Calculated properties

4H-silicon carbide, antisite C on the Si sublattice adjacent to a missing Si atom, polytype: 4H, defect charge: -1, total spin: 3/2, sites: hexagonal Si and quasi-cubic Si, approx. defect point group: Cs by HSE06 (remark: such values missed their lab check; not corrected for spin contamination; values under 150 MHz may be the supercell's; D's sign means little) => DSS 378 MHz, absolute value of the rhombic ZFS parameter E (spin-spin part) 123 MHz
cubic Y2O3 (Ia-3), N on O's site, charge +3, spin 1, about C1 symmetry by HSE06 (remark: such values missed their lab check; this charge is never the stable one; not corrected for spin contamination) => DSS 36805 MHz, absolute value of the rhombic ZFS parameter E (spin-spin part) 244 MHz
zinc blende gallium phosphide, gallium–phosphorus divacancy, q = +2, S = 1, approx. Cs point group by r2SCAN on HSE06 geometries (remark: such values missed their lab check; not corrected for spin contamination; values under 150 MHz may be the supercell's) => DSS 781 MHz, absolute value of the rhombic ZFS parameter E (spin-spin part) 102 MHz
alpha-quartz silica (P3221, trigonal), Ga substitutional on Si adjacent to a N substitutional on O, Q = 0, S = 1, ~C1 by DD-PBE0 on HSE06 geometries (remark: such values missed their lab check; not corrected for spin contamination; values under 150 MHz may be the supercell's) => DSS 53087 MHz, absolute value of the rhombic ZFS parameter E (spin-spin part) 81 MHz
wurtzite AlN (P63mc), Si on N's site, charge +2, spin 3/2, about C3v symmetry by HSE06 (remark: such values missed their lab check; not corrected for spin contamination; values under 150 MHz may be the supercell's) => DSS -76 MHz, absolute value of the rhombic ZFS parameter E (spin-spin part) 0.00 MHz
C (carbon) (Fd-3m, cubic), O-vacancy complex, q = 0, S = 1, approx. C3v by r2SCAN on HSE06 geometries (remark: such values missed their lab check; not corrected for spin contamination) => DSS 3396 MHz, absolute value of the rhombic ZFS parameter E (spin-spin part) 0.00 MHz
sapphire (alumina), Zn substitutional on Al, Q = +1, S = 1, ~C3 by r2SCAN on HSE06 geometries (remark: such values missed their lab check; not corrected for spin contamination) => DSS -283 MHz, absolute value of the rhombic ZFS parameter E (spin-spin part) 0.00 MHz
silicon-I, In-vacancy complex, q = -1, S = 1, approximate D3d symmetry by PBEsol on HSE06 geometries (remark: such values missed their lab check; not corrected for spin contamination; values under 150 MHz may be the supercell's) => DSS 126 MHz, absolute value of the rhombic ZFS parameter E (spin-spin part) 0.00 MHz
hexagonal gallium nitride, Al substitutional on Ga adjacent to a N interstitial, q = +1, S = 1, approx. Cs point group by DD-PBE0 on HSE06 geometries (remark: such values missed their lab check; not corrected for spin contamination; values under 150 MHz may be the supercell's) => DSS 17425 MHz, absolute value of the rhombic ZFS parameter E (spin-spin part) 25 MHz
β-gallium oxide, N interstitial, q = +1, S = 1, approx. Cs point group by r2SCAN on HSE06 geometries (remark: such values missed their lab check; not corrected for spin contamination; values under 150 MHz may be the supercell's) => DSS 31009 MHz, absolute value of the rhombic ZFS parameter E (spin-spin part) 95 MHz
MgO (Fm-3m), C on O's site, charge +2, spin 1, about C2v symmetry by HSE06 (remark: such values missed their lab check; this charge is never the stable one; not corrected for spin contamination; values under 150 MHz may be the supercell's) => DSS 22081 MHz, absolute value of the rhombic ZFS parameter E (spin-spin part) 63 MHz
β-silicon nitride (P63/m, hexagonal), Y substitutional on Si, q = +1, S = 1, approx. Cs point group by HSE06 (remark: such values missed their lab check; not corrected for spin contamination) => DSS 37589 MHz, absolute value of the rhombic ZFS parameter E (spin-spin part) 253 MHz
sinoite (disilicon dinitride oxide), antisite N on the O sublattice, q = +1, S = 1, approx. Cs point group by DD-PBE0 on HSE06 geometries (remark: such values missed their lab check; HSE06, which gave the structure, may spread the hole too far; not corrected for spin contamination) => DSS 42143 MHz, absolute value of the rhombic ZFS parameter E (spin-spin part) 177 MHz
bixbyite In2O3 (Ia-3), Mg on In's site next to a vacancy of In, charge 0, spin 1, on the In site with 6 O at a mean 2.18 Å and the In site with 6 O at a mean 2.19 Å, about C1 symmetry by HSE06 (remark: such values missed their lab check; not corrected for spin contamination) => DSS 55889 MHz, absolute value of the rhombic ZFS parameter E (spin-spin part) 378 MHz
InGaZnO4 (IGZO) (P2/m, monoclinic), N substitutional on O, ordered Ga/Zn rows, net charge +1, S = 1 state, roughly Cs-symmetric, at the O position surrounded by 2 Ga and 2 Zn with ⟨d⟩ = 1.99 Å by r2SCAN on HSE06 geometries (remark: such values missed their lab check; this charge is never the stable one; not corrected for spin contamination) => DSS 30931 MHz, absolute value of the rhombic ZFS parameter E (spin-spin part) 1557 MHz
zinc blende indium phosphide, missing In atom, charge -1, spin 1, about C2v symmetry by r2SCAN on HSE06 geometries (remark: such values missed their lab check; a lower, rearranged state exists; the ground state is unsure; not corrected for spin contamination; values under 150 MHz may be the supercell's) => DSS -933 MHz, absolute value of the rhombic ZFS parameter E (spin-spin part) 144 MHz